Simulation summary

## Au1 In1 O2 [P4mm]
rev-vdW-DF2 results
density of electronic states g(E) within roughly 0.2 eV on either side of the Fermi level: 0.611 states/eV per atom
⟨vF⟩: 2.207 10⁵ m/s

## N5 Ta2 Ti2 Zr1 [R3m]
LAK results
density of electronic states g(E) within roughly 0.2 eV on either side of the Fermi level: 0.408 states/eV per atom

## Ru2Cu3Al3 [P-6m2]
PBEsol results
density of electronic states g(E) within roughly 0.2 eV on either side of the Fermi level: 0.445 states/eV per atom

## Ca1 Cd2 S3 [Cmmm]
AM05 results
density of electronic states g(E) within roughly 0.2 eV on either side of the Fermi level: 0.172 states/eV per atom

## Al2 Co1 Ni1 [Cmmm], +0.5% (001) biaxial strain
PBE results
density of electronic states g(E) within roughly 0.2 eV on either side of the Fermi level: 0.643 states/eV per atom
E_strain: 0.296 meV/atom
⟨σ∥⟩ (tension positive): 1.041 GPa

## MnP-type NiSi [Pnma], -2.4% (001) biaxial strain
PBEsol results
density of electronic states g(E) within roughly 0.2 eV on either side of the Fermi level: 0.289 states/eV per atom
E_strain: 13.63 meV/atom
⟨σ∥⟩ (tension positive): -7.637 GPa

## 4H-Ag, P63/mmc before relaxation
PW91 results
density of electronic states g(E) within roughly 0.2 eV on either side of the Fermi level: 0.277 states/eV per atom
E − E_fcc: 2.97 meV/atom

## N4 Nb2 Ta1 Ti1 [P4/mmm]
optB86b-vdW results
density of electronic states g(E) within roughly 0.2 eV on either side of the Fermi level: 0.477 states/eV per atom

## Ag1 Au1 [R-3m], R-3m before relaxation
SCAN results
density of electronic states g(E) within roughly 0.2 eV on either side of the Fermi level: 0.265 states/eV per atom
⟨vF⟩: 13.37 10⁵ m/s

## Cd1 P2 Si1 [P3m1], lattice fixed to that of GeSiP2
r2SCAN+rVV10 results
density of electronic states g(E) within roughly 0.2 eV on either side of the Fermi level: 0.574 states/eV per atom
⟨vF⟩: 4.115 10⁵ m/s

## ReMoS2Se2 [Pm]
r2SCAN results
density of electronic states g(E) within roughly 0.2 eV on either side of the Fermi level: 0.440 states/eV per atom

## Cu2Co3Ni3 [P-4m2]
PBE results
density of electronic states g(E) within roughly 0.2 eV on either side of the Fermi level: 1.372 states/eV per atom
spin polarization near EF: -74.28 %
maximum spin magnetic moment on a single atom: 1.763 μB